Simulation summary

| crystal | symmetry | case | functional | remark | result |
|---|---|---|---|---|---|
| amorphous indium zinc oxide with an atomic In:Zn ratio of 2:1 | - | In atom (bonded to 5 O and 1 H; to 6 O without the defect; 2.02 Å from the defect) at an O vacancy holding one H (charge +1; as H on metal; the missing O was bonded to 3 In; nearest metals In at 2.0 Å, In at 2.3 Å, In at 3.4 Å, In at 3.6 Å and In at 3.8 Å) | LAK on r²SCAN geometries | such values missed their lab check, which had only other elements; a learned potential made the glass | ¹¹⁵In quadrupolar coupling constant C_Q -126 MHz |
| hydroxylated α-Al2O3(0001) with a bridging OH density of 15.3 nm⁻² | - | band of the bend of OH bonded to two Al (the 4th highest in wavenumber of 4 such; one mode per cell) at the reacting site after the step O-H* + MoCl5 → O-MoCl4* + HCl, 1.4 nm² surface cell | PBEsol | such values missed their lab check in r2SCAN+rVV10; the product may have lower forms | harm. freq. 822 1/cm |
| cubic In2O3 | - | Mo-on-In substitution neighboring the O self-interstitial, charge 0, C1 symmetry, local vibrational mode: the 2nd highest of 6 | RPBE at r²SCAN's lattice | its lab check passed, but had no case like this | harm. freq. 702 1/cm |
| reaction TiI4* → TiI3* + I* on Al-terminated γ-TiAl(110) precovered with 3.7 CH3CH(CH2)CH3 per nm² | - | supercell area of 1.37 nm² | RPBE//rev-vdW-DF2 | the surface itself rearranges; the layer rearranges into a higher form than its reference, and a lower one may exist; may include a further rebuilding of the surface; DFT didn't follow the whole path | apparent activation barrier, referenced to the gas-phase reactant 3.74 eV |
| ordered Hf0.5Zr0.5O2 | Pc, monoclinic | La-on-Zr substitution neighboring a Si-on-Hf substitution, polar orthorhombic phase, Hf and Zr in alternate (001) planes, charge 0, spin 1/2, about C1 symmetry, nucleus: Hf with 7 O at 2.09 to 2.32 Å, 3.44 Å from the atom with the most spin | DD-PBE0 on HSE06 geometries | a lower, rearranged state exists; the isotropic part lacks core polarization | ¹⁷⁷Hf isotropic hyperfine parameter a_iso -11.1 MHz; ¹⁷⁷Hf dipolar HFC A_dip (A∥ = A_iso + 2A_dip) 0.37 MHz |
| SiH3SiH2 adsorbed on Ru/Si-terminated CsCl-type RuSi(110) precovered with 3.1 PF3 per nm² | - | supercell area of 0.97 nm² | rev-vdW-DF2 | this method missed its lab check on clean surfaces; an adsorbate has partly split; a bond is so stretched that an adsorbate may be little more than its pieces; an adsorbed state may be short-lived | weakening of adsorption relative to the clean surface (positive if weaker) 0.38 eV |
| cubic CoSi2 | Fm-3m, cubic | aluminum atoms randomly occupying silicon lattice sites, Si-site fraction 18%, overall site fraction 12.1/100, no phonons, direction-averaged | LDA + Kubo-Greenwood on PBEsol geometries | - | ρ_res 13.4 μΩ·cm; ρ_res/c (c = defect concentration) 1.1 μΩ cm per % of sites |
| bare β-Si3N4(10-10) | - | surface N atom (bonded to 3 Si; 2.0 Å below the adsorbate-free surface's top heavy atom) beside reacted ZrCl4 (split into Cl2Zr (on N and Si) and 2 × Cl (on Si)), coverage 0.76 per nm² | HSE06 ΔSCF on r²SCAN+rVV10 geometries | its lab check passed, but had no case like this; other products may be lower | N 1s core ionization energy (relative to the vacuum level of the surface with no adsorbate, calibrated using one experimental peak) 403.78 eV; EB(N 1s) − EB(substrate N 1s) 0.19 eV |
| baddeleyite-type HfO2 | - | Sc-on-Hf substitution, q = -1 | HSE06 (partly with r²SCAN force constants) + T-matrix | not checked against measurements; the defect's scattering is probably a little low; a charged defect's resonance can depend on the cell's size; the host's anharmonic force constants fit less well than usual | lowest frequency of resonant phonon scattering, identified from phase shifts, sharp or broad 4.3 THz |
| the gas-phase protolysis MoOCl4 + CH3CH2OH → MoO(CH3CH2O)Cl3 + HCl | - | - | PW6B95-D3(BJ)//ωB97X-D3(BJ) | the same calculation in ωB97M-V missed its lab check on activation energies | activation enthalpy at 298 K relative to the separated reactants on the singlet surface 0.4 kJ mol⁻¹ |
| clean Pt(111) single-crystal surface | - | ordered monolayer of the sulfonic acid C4H10O3S (R-SO3H → RSO3* + ½ H2, R = butyl), Γ = 3.75 molecules nm⁻², 1/cell | r²SCAN+rVV10 on rev-vdW-DF2 geometries | not checked against measurements | energy of reaction per attached molecule starting from the unfunctionalised substrate and the gas (negative if downhill) -0.91 eV; substrate work function before coating 5.85 eV |
| 4H-SiC | P63mc | Sc on Si's site next to a vacancy of C, 4H polytype, charge 0, spin 1/2, on the hexagonal site of C and the quasi-cubic site of Si, about Cs symmetry, nucleus: C with 4 Si at 1.88 to 1.92 Å and 1 Sc at 2.91 Å, 1.88 Å from the atom with the most spin | r²SCAN on HSE06 geometries | - | spin-up minus spin-down electron count in the atom's Voronoi cell 0.067 electrons |
| H_O in the TiN(001)/a-HfO2/TiN(001) stack | - | 1.8 angstrom from the electrode's outer atomic plane at interface no. 1, bonding partners 2 Hf and 1 Ti, 8.6×10¹³ per square centimetre | HSE06 | one site in one model; not checked against measurements | defect formation energy at the electrode Fermi level, referenced to H2 and O2 molecules 4.93 eV |
| Si dangling bond back-bonded to three Si atoms near the HfSiO4/Si(001) interface | - | 0.5 Å into the Si from interface 2, the lower (001) face of Si against HfSiO4, total charge 0, reaction: Si-H + H′2 → Si-H′ + HH′ | r²SCAN+rVV10 | one path at one site in one model; the same calculation in HSE06 missed its lab check | initial state (IS) energy with the noninteracting neutral passivated defect and H2 gas molecule as the reference 0.06 eV; energy of the transition state with respect to a lone neutral passivated site and a free H2 molecule 2.49 eV; E_final − [E(isolated neutral passivated site) + E(H2, gas)] 0.05 eV |
| reaction Rh(EtCp)(cod)(g) + 30 HCOOH(g) → Rh(s) + 45 CO(g) + 51/2 H2(g) + 15 H2O(g) | - | cod: 1,5-cyclooctadiene | r²SCAN+rVV10//rev-vdW-DF2 | this method missed its lab check, putting depositions too far uphill | E_elec(products) − E_elec(reactants) 53.71 eV; ΔG_rxn (200 °C, each gas at 1 bar) 8.84 eV; ΔG_rxn (300 °C, each gas at 1 bar) 1.11 eV; ΔG_rxn (400 °C, each gas at 1 bar) -6.64 eV |
| 4H-SiC slab with SiO2-covered polar surfaces | - | Si atom (bonded to 3 O at 1.61 to 1.65 Å and 1 Si at 2.41 Å; 1.3 Å from the defect's centre; 3.6 Å into the amorphous SiO2 from the interface at the Si face (0001) of 4H-SiC) at an O vacancy (charge 0; 2.7 Å into the amorphous SiO2 from the interface at the Si face (0001) of 4H-SiC) in a stack | HSE06 ΔSCF | atoms' shifts narrowly missed their lab check; one small model of the interface; the frozen core made Si's shifts 12% too large in test molecules; includes this model's interface dipole | Si 2p XPS peak shift toward higher binding energy relative to the mean line inside defect-free 4H-SiC 1.47 eV |
| a shorted capacitor of polar (Pca21) HfO2 (001) between Mo(110) electrodes | - | 8 cation planes thick, bcc Mo strained to fit the film, abrupt single-domain model, polarization counted from cubic fluorite, with 1/2 O removed for each outermost cation at its top interface, at the bottom electrode | LDA on r²SCAN+rVV10 geometries | the same calculation in r2SCAN+rVV10 missed its lab check; includes any change in the interface's bonding | electron barrier change ΔΦn upon polarization switching (away from the electrode minus toward it) -0.70 eV |
| amorphous gallium zinc oxide with an atomic Ga:Zn ratio of 2:1 | - | O atom (bonded to 2 Ga and 1 Zn; 3.50 Å from the defect) at an O vacancy holding two H (charge 0; as two H on metals; the missing O was bonded to 2 Ga and 1 Zn; nearest metals Ga at 2.0 Å, Zn at 2.0 Å, Ga at 2.3 Å, Ga at 3.2 Å and Ga at 3.2 Å) | r2SCAN | such values missed their lab check; a learned potential made the glass; the sign means little, as η is near 1 | ¹⁷O C_Q -5.19 MHz; EFG asymmetry parameter η 0.94 |
| magnesium-doped wurtzite ZnS (16.7% of cation sites) | - | unstressed, disorder represented by a single Zn40Mg8S48 quasirandom cell | PBEsol | not checked against measurements | κ⊥ (static, perpendicular to c, fixed strain) 8.35; static relative permittivity εr along c at constant strain 8.88; basal-plane high-frequency permittivity ε∞,11, 3 ∥ c 5.64; ε∞ parallel to c 5.76 |
| amorphous gallium zinc oxide with an atomic Ga:Zn ratio of 5:1 | - | O vacancy holding one H (charge 0; with one electron trapped on metals) | r2SCAN | not checked against measurements; a learned potential made the glass; such forms are almost never the stable ones; some sites may ionize in a larger cell; some sites aren't minima in HSE06 | second-moment width √M2 of the whole EPR spectrum from In, Ga and H hyperfine couplings (mean value for 32 sites) 96.3 mT; rms width of the whole ESR spectrum from In, Ga and H hyperfine splittings (smallest of 32 sites) 43.8 mT; highest root-mean-square width of the overall ESR hyperfine envelope from In, Ga and H nuclei among 32 sites 191.3 mT; 1σ dispersion across 32 sites of the root-mean-square width of the complete electron paramagnetic resonance spectrum from In, Ga and H hyperfine couplings 41.0 mT |
| aqueous equilibrium [Ru(SO4)(H2O)5] + SO4²⁻ ⇌ [Ru(SO4)2(H2O)4]²⁻ + H2O | - | ligand, in any protonation state: sulfate | ωB97M-V/C-PCM//B3LYP-D4 with no outer waters | the same calculation in ωB97M-V/SMD missed its lab check; a structure keeps a stray imaginary mode | binding constant expressed as log10 K at 25 °C 12.3 |
| amorphous In-Ga oxide (In:Ga = 1:5) | - | O atom (bonded to 1 In and 2 Ga; 3.04 Å from the defect) at interstitial H (charge -1; as H on metal; nearest metals Ga at 1.6 Å, Ga at 2.1 Å, In at 2.9 Å, Ga at 3.0 Å and Ga at 3.0 Å) | r2SCAN | not checked against measurements; a learned potential made the glass; usually not the lowest form at this charge; without the cell's charged background, about 0.2 eV higher per unit of positive charge; with the core hole its sign may differ | ΔEB(O 1s, initial state) with respect to the pristine-film O average -0.25 eV; defect-induced initial-state shift in the O 1s binding energy of the same atom -0.09 eV |
| a-InGaZnO4 obtained at a quenching rate of 270 K ps⁻¹ | - | H atom (neighbours Zn at 1.69 Å (which has 4 O), In at 1.94 Å (5 O); nearest O at 2.39 and 2.48 Å) at an O vacancy with one H 3.0 Å away (charge 0; as H on metal; the missing O was bonded to 1 In, 1 Ga and 1 Zn; the metals nearest to the vacant site are Zn at 1.7 Å, In at 2.1 Å, Ga at 2.5 Å, Zn at 3.2 Å and Zn at 3.5 Å) | LAK on r²SCAN geometries | a learned potential made the glass; this form is never the stable one in HSE06 | spin-up minus spin-down s-electron count in the atomic PAW sphere 0.002 electrons |
| perovskite-type PbTiO3 | - | (111) film, +2% epitaxial strain, Cm phase | LDA | not checked against measurements | strain energy E_strain relative to the zero-stress cell 64.5 meV per formula unit; ⟨σ∥⟩ (tension positive) 5.7 GPa |
| α-AlF3(01-12) with one added AlF3 unit | - | ligand transfer F* + SnCl4 → Cl* + SnFCl3, which hands Cl to the added Al atom (originally bonded to 5 F), 1.92 nm² cell | HSE06-D3(BJ)//r²SCAN+rVV10 | r2SCAN+rVV10 missed its lab check on barriers; a lower path may exist | activation barrier relative to the adsorbed state 1.85 eV; apparent activation barrier relative to the separated reactants 0.50 eV; reverse barrier from the adsorbed products 1.74 eV; overall barrier including desorption (largest rise from any state to a later one) 2.01 eV |
| O diffusing outward at the Ru(10-11) surface | - | adsorbed oxygen at 15.1 atoms per nm² (10 per cell), only the most loosely bound atom below the surface, moving from its most favorable site between 2.15 and 4.3 Å deep to the most favorable one at most 2.15 Å deep | RPBE + harmonic transition-state theory on rescaled rev-vdW-DF2 geometries and vibrations | not checked against measurements | base-10 logarithm of the rate constant in s⁻¹ at 200 °C 2.4; base-10 logarithm of the rate constant in s⁻¹ at 300 °C 4.3; base-10 logarithm of the rate constant in s⁻¹ at 400 °C 5.6 |
| rutile SnO2 | P42/mnm | Cu on Sn's site, charge 0, spin 3/2, about C2v symmetry, nucleus: Sn with 6 O at 2.05 to 2.09 Å, 3.15 Å from the atom with the most spin, mean of 2 alike | DD-PBE0 on HSE06 geometries | the ground state is unsure | spin-up minus spin-down electron count in the atom's Voronoi cell -0.001 electrons |
| (2×1)-reconstructed Si(100) surface with each dimer capped by one NH2 and one H and all NH2 on the same side of the row | - | band of the antisymmetric N-H stretch of NH2 bonded to Si (2 modes per cell) at the reacting site before the step N-H* + Hf(NEtMe)4 → N-Hf(NEtMe)3* + HNEtMe, 1.2 nm² surface cell | PBEsol | - | intensity-weighted average harmonic wavenumber 3485 1/cm |
| zinc-blende GaSb | F-43m | Sc on Ga's site | HSE06 | - | Sc–Sb nearest-neighbour bond length for charge 0 2.75 Å; off-center distance of the Sc dopant, charge state 0 0.19 Å |
| amorphous InGaZnO_x (In/Ga/Zn molar ratio 5/1/6) | - | Zn atom (bonded to 4 O; 3.80 Å from the defect) at interstitial H (charge -1; as a hydroxyl; nearest metals Zn at 2.3 Å, Zn at 2.4 Å, Zn at 2.5 Å, In at 2.9 Å and Zn at 2.9 Å) | r2SCAN | not checked against measurements; a learned potential made the glass; it may ionize in a larger cell; metals trap two of the electrons, and in HSE06 such forms are almost never as stable as charge +1; includes a lasting rearrangement of the glass; without the cell's charged background, about 0.2 eV higher per unit of positive charge; with the core hole its sign may differ | ΔEB(Zn 1s, initial state) with respect to the pristine-film Zn average -0.20 eV; defect-induced initial-state shift in the Zn 1s binding energy of the same atom -0.03 eV |
| amorphous InGaZnO_x (In/Ga/Zn molar ratio 1/2/1) | - | O atom (bonded to 1 In, 1 Ga and 2 Zn; 2.59 Å from the defect) at interstitial H (charge -1; as H on metal; nearest metals Ga at 1.6 Å, Zn at 2.6 Å, Ga at 2.8 Å, Zn at 2.9 Å and In at 3.0 Å) | r2SCAN | such values missed their lab check; a learned potential made the glass; usually not the lowest form at this charge; includes a lasting rearrangement of the glass; the sign means little, as η is near 1 | ¹⁷O C_Q 2.61 MHz; EFG asymmetry parameter η 0.92 |
| amorphous SiO2 with 4.1 OH per nm² | - | etch step (*O)2Si(OH)2 + HF(g) + HF(g) → (*O)SiF(OH)2 + *OH + HF(g) (HF breaking the Si-O back bond, with a second HF as the proton's relay), at a site where one Si atom starts bonded to O at 1.60, O at 1.63, O at 1.64, O at 1.64 Å, 1.45 nm² cell | transition-state theory on ωB97M-V//r²SCAN+rVV10 with a CCSD(T) cluster correction | r2SCAN+rVV10 missed its lab check on barriers; a higher saddle may lie on the way; one patch of a glass that a learned potential made; one site of one small amorphous model; the surface is metastable, as it has a lower form | common logarithm of the elementary-step rate constant in s⁻¹ at 25 °C, referenced to the adsorbed state -15.0; common logarithm of the elementary-step rate constant in s⁻¹ at 250 °C, referenced to the adsorbed state -3.7; common logarithm of the elementary-step rate constant in s⁻¹ at 600 °C, referenced to the adsorbed state 2.2 |